Computed values

La4N2Se3 (space group C2/c, monoclinic) by r2SCAN+rVV10 -> mean atomic volume 25.2 Å³ per atom